Computed values

| Formula | Symmetry | System | Functional | Result |
|---|---|---|---|---|
| CuRhMg₅ | No. 123 | in the Mg₅RhAg lattice | DFT (LDA) | electronic density of states near the Fermi level (within about 0.2 eV) 0.424 states/eV per atom |
| BiBaF₆ | No. 12 | in the CaBiF₆ lattice | r²SCAN+D4 | electronic density of states near the Fermi level (within about 0.2 eV) 0.533 states/eV per atom |
| Cu₃Au₂Ca₂ | No. 12 | +2.4% strain along the [001] axis, no transverse cell relaxation | DFT-PBEsol | electronic density of states near the Fermi level (within about 0.2 eV) 0.319 states/eV per atom; E_strained − E_unstrained 3.393 meV/atom; uniaxial stress (tension positive) 2.495 GPa |
| Cu4AgAl5 | P4/mmm | on the lattice of Cu4NiAl5 | SOGGA11 | electronic density of states near the Fermi level (within about 0.2 eV) 0.345 states/eV per atom |